Simulation summary

Formula & Space group & Method & Theoretical blueshift of the absorption onset from the bandgap [eV] & Optical absorption edge at 10 μm⁻¹ (direct transitions only) [eV] & Direct absorption coefficient at 589 nm [per μm] & Ideal solar cell efficiency η (thickness L = 0.5 μm, direct absorption) [%] \\
\hline
Cs$_5$AgI$_4$ & I4/mmm & r²SCAN+rVV10 shifted to the HSE06 gap & 0.00 & 2.97 & 3.9 & 20.7 \\
KMgBe$_2$F$_8$ & P$\bar{1}$ & r²SCAN shifted to the HSE06 gap & 0.13 & 3.26 & 0.00 & 3.9 \\
Fr$_3$Fe$_2$Br$_8$ & Cm & r²SCAN+U+rVV10 shifted to the HSE06 gap & 0.31 & 3.33 & 0.00 & 5.9 \\
Ba$_2$GeS$_5$ & Cm & r²SCAN+rVV10 shifted to the HSE06 gap & 0.41 & 3.96 & 0.00 & 6.4 \\